Simulation summary

r²SCAN run on CaTi5O11 in Pnma finished: effective LO phonon energy ħω_LO = 89 meV
r²SCAN run on MgZn2Se3 in Cc, monoclinic finished: effective LO phonon energy ħω_LO = 33 meV
r²SCAN run on MgZnS2 in Pmc2_1, orthorhombic finished: effective LO phonon energy ħω_LO = 47 meV
r²SCAN run on Ca5P8 in C2/m, monoclinic finished: effective LO phonon energy ħω_LO = 34 meV
r²SCAN run on InGa3N4 in P-43m finished: effective LO phonon energy ħω_LO = 84 meV
r²SCAN run on Ba2Cu2ZrS5 in C2/m, monoclinic finished: effective LO phonon energy ħω_LO = 25 meV
r2SCAN+rVV10 and r2SCAN run on RbLaS2 in R-3m, rhombohedral finished: effective LO phonon energy ħω_LO = 34 meV
r²SCAN run on aluminium sulphide in R-3c, rhombohedral finished: effective LO phonon energy ħω_LO = 56 meV